Computed values

Formula & Space group & Method & ΔE$_f$ [eV/atom] \\
\hline
Zr$_3$Ti$_3$GaBiSb & P-6 & r2SCAN meta-GGA & -0.62 \\
Nb$_{14}$PtSn & Cmmm & r2SCAN+rVV10 & -0.14 \\